First-principles data

compound; space group; case; functional; remark; κ_ph (T = 300 K, n_def = 1 × 10¹⁷ cm⁻³) [W/mK]; lattice thermal conductivity (LTC) with 1 × 10^18 defects/cm^3 at T = 300 K [W/mK]; lattice thermal conductivity at 300 K for a defect concentration of 1 × 10¹⁹ cm⁻³ [W/mK]; κ_latt(300 K) at a defect concentration of 1×10²⁰ cm⁻³ [W/mK]; k_L (300 K, defect conc. 1e21 cm⁻³) [W/mK]
3C-SiC; F-43m; Be at the C position, q = +4, Be displaced from the lattice site on relaxation, similar to a vacancy–interstitial complex, without phonon–carrier scattering; PBEsol (partly with r2SCAN force constants) + T-matrix and Boltzmann transport; "the same calculation in r2SCAN missed its lab check on dopants that give free carriers; the defect's scattering is probably a little low; may not be converged in the phonon mesh; from a small supercell, whose images affect the defect strongly"; 481; 466; 378; 205; 87.2